DFT results

selenium replacing silicon at the interface between NiSi(100) and Si(111), sheet concentration of 0.65×10¹⁴ atoms/cm²
functional: DFT-r2SCAN
remark: the contact is strongly strained; an idealized interface; this method failed its lab check
interface segregation energy E_seg with respect to bulk Si: -1.43 eV
ΔE_seg (NiSi bulk → interface): -1.17 eV

CdO(100) [Fm3̄m] grown on YTaO₄(111̄) [P2/c]
functional: r2SCAN+rVV10
separation work: 1.31 J m⁻²
shortest distance across the interface: 2.03 Å
interface dipole potential step ΔV: -1.83 eV